DFT results

Task: estimate the WC result for ordered ScTe$_{0.5}$S$_{0.5}$(11-20) (space group #160) (5.6 Å thick film).
Answer: electronic DOS in a window of about ±0.2 eV centered on the Fermi energy 0.725 states/eV per atom

Task: estimate the GGA-PBEsol result for neutral interstitial H in lanthanum bismuth telluride La$_3$Bi$_2$Te (space group #71) (30-atom host supercell).
Answer: electronic DOS in a window of about ±0.4 eV centered on the Fermi energy 0.384 states/eV per atom

Task: estimate the GGA-PBEsol result for Sc2V3O8 (space group C2/m).
Answer: E$_{form}$ -2.86 eV atom⁻¹

Q: What does HSE06 give for AgCu2Al2In2 (space group Amm2)?
A: The cell volume per atom is 17.7 Å3/atom.

Q: What does optPBE-vdW give for the (1 1 0) surface plane of cerium nitride CeN (space group #225) (3.5 Å thick film)?
A: The electronic DOS in a window of about ±0.2 eV centered on the Fermi energy is 5.770 states/eV per atom.

Q: What does r²SCAN give for a Sn substitutional on Ge (site 2 of 3) in lanthanum palladium zinc germanide La$_2$Pd$_3$ZnGe$_4$ (space group #21) (1/12 substitution)?
A: The electronic DOS in a window of about ±0.4 eV centered on the Fermi energy is 0.390 states/eV per atom.

Q: What does GGA-PBEsol give for As$_{16}$AuCa$_8$Mg$_4$Pd$_{11}$ (space group #119)?
A: The electronic DOS in a window of about ±0.4 eV centered on the Fermi energy is 0.356 states/eV per atom.

Task: estimate the PET-OMat-S (machine-learned potential) result for C substituting for As in GeAs2Te4 (space group R-3m) (1 in 8) (remark: doubtful: it includes the strain energy of another functional's geometry).
Answer: energy of substitution 3.37 eV

Q: What does r2SCAN+D3(BJ)-ATM give for intermetallic Ti$_3$CuAl$_2$(0 0 1) (space group #10) (13.7 Å thick film)?
A: The surface energy γ is 2.15 J/m^2.

Q: What does HSE06 give for a (111) film of ordered W$_{0.5}$Mo$_{0.5}$ (about 7 Å thick, with ruthenium in place of the outermost tungsten)?
A: The electronic DOS in a window of about ±0.2 eV centered on the Fermi energy is 0.818 states/eV per atom.

Task: estimate the GGA-PBEsol result for the (010) surface of PtAg3 (space group C2/m) (8.5 Å film).
Answer: surface energy γ 1.41 J/m^2

Task: estimate the HSE06 result for the indium gallium aluminum phosphide In$_3$Ga$_3$Al$_2$P$_8$ (space group #25).
Answer: computed widest DOS gap near the Fermi level E$_F$ 2.156 eV and computed gap between the highest occupied and lowest unoccupied levels 2.156 eV

Task: estimate the MACE-MPA-0 (machine-learned potential) result for AsBa$_2$CuO (space group #11).
Answer: incompressibility 48 GPa

Q: What does HISS give for a neutral Mg vacancy (12-fold site) in intermetallic SrMg$_8$Zn$_4$ (space group #12) (26-atom host supercell)?
A: The electronic DOS in a window of about ±0.4 eV centered on the Fermi energy is 0.335 states/eV per atom.

Q: What does r²SCAN give for a Re substitutional on Ca in pyrochlore Ca$_2$O$_7$Ta$_2$ (1/8 substitution)?
A: The energy of substitution is 8.39 eV.

Q: What does HSE06 give for a neutral Se vacancy in cesium gallium selenide CsGaSe$_2$ (space group #15) (pure-element reservoirs, 32-atom supercell) (remark: doubtful: it includes the strain energy of another functional's geometry)?
A: The ΔE$_f$ is 2.40 eV.

Q: What does vdW-DF3-opt2 give for a neutral Sb interstitial in In4Al2P5Sb (space group P1) (48-atom cell, from the pure elements) (remark: doubtful: it includes the strain energy of another functional's geometry)?
A: The ΔE$_f$ is 3.80 eV.

Task: estimate the HSE06 result for intermetallic Hf$_2$IrCo$_2$(1 0 1) (space group #127) (9.1 Å thick film) (remark: doubtful: it includes the strain energy of another functional's geometry).
Answer: surface energy γ 2.33 J/m^2

Q: What does LDA give for the (1 0 0) surface plane of magnesium carbide Mg$_2$C$_3$ (space group #12) (18.6 Å thick film)?
A: The computed band-gap energy is 0.75 eV.

Q: What does PBEsol+DMFT give for the manganese iron nickel germanide Mn$_4$Fe$_3$NiGe$_4$ (space group #44)?
A: The maximum long-time d-shell magnetic moment in the paramagnetic phase is 2.676 μ_B and the instantaneous d-shell moment (maximum over sites) is 3.038 μ_B.

Task: estimate the MS1 result for a Bi substitutional on Ti in a sheet of hafnium titanium telluride HfTi$_2$Te$_6$ (1/8 substitution).
Answer: vacuum work function 4.97 eV

Task: estimate the r²SCAN result for intermetallic RuRh$_3$Co$_2$(11-20) (space group #156) (5.3 Å thick film).
Answer: surface energy γ 2.58 J/m^2

Task: estimate the MACE-MPA-0 (machine-learned potential) result for In$_6$PSb$_5$ (space group #12).
Answer: E$_{form}$ 0.01 eV atom⁻¹

Task: estimate the PBEsol+SOC result for intermetallic TiMnRh$_2$ (space group #123).
Answer: electronic DOS in a window of about ±0.2 eV centered on the Fermi energy 0.372 states/eV per atom, maximum local spin moment 3.772 μ_B and largest single-atom μ$_{orb}$ (magnitude) 0.015 μ_B